Task: estimate the rev-vdW-DF2 result for InGa3Sb4Se4Te8 (Pm) (remark: doubtful: the cell and its end members may not have kept one structure).
Answer: ΔH_mix relative to InSbSeTe2 (R3m) and GaSbSeTe2 (R3m) 18.80 meV per atom